First-principles data

Q: What does r2SCAN meta-GGA give for the (110) surface of Co2FeAl (space group Fm-3m) (ending in Co2FeAl over Co2FeAl)?
A: The on-site magnetic moment μ of the outermost Fe atoms is 3.03 μB and the on-site magnetic moment μ of the outermost Co atoms is 1.61 μB.

Q: What does r2SCAN meta-GGA give for a (1 1 0)-oriented surface of Cu₇Mn (space group Fm3̄m) (a half layer of Cu termination above MnCu₃)?
A: The on-site magnetic moment μ of the outermost Mn atoms is 4.16 μB.

Task: estimate the r2SCAN+rVV10 result for a (1 0 0)-oriented surface of AlBa₃O (space group Pm3̄m) (a half layer of Ba₂O termination above BaAl).
Answer: on-site magnetic moment μ of the outermost Al atoms 0.35 μB

Task: estimate the r2SCAN meta-GGA result for a (0 1 0)-oriented surface of CGeMn₂Sc₂Si (space group Cm) (CGeMn2Sc2Si termination above CGeMn2Sc2Si).
Answer: on-site magnetic moment μ of the outermost Mn atoms 2.85 μB

Task: estimate the r2SCAN meta-GGA result for the (111) surface of Co2VSn (space group Fm-3m) (ending in half a plane of V over Co).
Answer: on-site magnetic moment μ of the outermost V atoms 2.16 μB and on-site magnetic moment μ of the outermost Co atoms 0.71 μB

Task: estimate the r2SCAN meta-GGA result for a (1 1 1̄)-oriented surface of O₆RhSrY₂ (space group P2₁/c) (O termination above Y₂O and O).
Answer: on-site magnetic moment μ of the outermost Rh atoms 0.48 μB

Task: estimate the r2SCAN+U result for a (0 0 1)-oriented surface of AlF₅Mn (space group Cmcm) (a half layer of AlF termination above 2 F).
Answer: on-site magnetic moment μ of the outermost Mn atoms 4.17 μB

Q: What does r2SCAN meta-GGA give for the (110) surface of Ag2FeGeSe4 (space group Pmn21) (ending in Fe over Se)?
A: The on-site magnetic moment μ of the outermost Fe atoms is 3.32 μB.

Task: estimate the r2SCAN+U result for a (1 1 1)-oriented surface of MgO₆VY₂ (space group P2₁/c) (3 O termination above O).
Answer: on-site magnetic moment μ of the outermost V atoms 0.73 μB

Task: estimate the r2SCAN meta-GGA result for a (0 0 1)-oriented surface of stannite copper iron tin sulphide (a half layer of Cu termination above 2 S).
Answer: on-site magnetic moment μ of the outermost Fe atoms 3.27 μB

Q: What does r2SCAN+U give for a (0001)-oriented surface of ilmenite-type MnO₃Zn (Zn termination above 3 O)?
A: The on-site magnetic moment μ of the outermost Mn atoms is 2.60 μB.

Task: estimate the r2SCAN+U result for a (101̄1)-oriented surface of 2H-silver iron oxide (space group P6₃/mmc) (a half layer of Fe termination above O).
Answer: on-site magnetic moment μ of the outermost Fe atoms 3.49 μB